1. Ag segregated at the Σ7 (321)[-111] symmetric tilt grain boundary in fcc Ir, area per solute atom of 0.83 nm²: RPBE (remark: the same calculation in r2SCAN missed its lab check) minimum segregation energy over all sites, relative to a substitutional site in bulk Ir (negative if bound) -0.40 eV
2. W at the Ir(111)/TiN(111) coincidence interface with N-terminated TiN, areal solute density 1/1.02 nm⁻², commensurate 16:13 surface cells, θ = 13.9°, ε(TiN) = 0.8%, 0.8%: r2SCAN (remark: not checked against measurements; an idealized interface, with no sites tried inside the TiN) minimum segregation energy over all sites, relative to a substitutional site in bulk Ir (negative if bound) -0.50 eV
3. Al at the coincidence interface of Ir(111) with Al-terminated α-Al2O3(0001), solute at the most compressed of the Ir sites, 0.77 nm² of interface per solute, matching 3:1 surface unit cells, rotated 30°, Al2O3 at -1.1% and -1.1% strain: r2SCAN (remark: not checked against measurements; an idealized interface, with no sites tried inside the Al2O3; the cell's two interfaces act on each other across the thin layer) segregation energy ΔE_seg from a bulk Ir substitutional site (negative if bound) -0.56 eV
4. Zr at the coincidence interface of Ir(111) with β-Si3N4(0001), most stable interstitial site, one solute atom per 1.60 nm², matched at 25:3 surface cells, rotated by 30°, Si3N4 strained by 3.2% and 3.2%: r2SCAN (remark: not checked against measurements; an idealized interface, with no sites tried inside the Si3N4) segregation energy ΔE_seg from a bulk Ir substitutional site (negative if bound) -2.01 eV
5. W at the coincidence interface of Ir(111) with two sheets of graphene, one solute atom per 0.83 nm², matched at 13:16 surface cells, rotated by 13.9°, graphene strained by -0.5% and -0.5%: r²SCAN+rVV10 (remark: not checked against measurements; an idealized interface, with no sites tried inside the graphene) minimum segregation energy over all sites, relative to a substitutional site in bulk Ir (negative if bound) -0.40 eV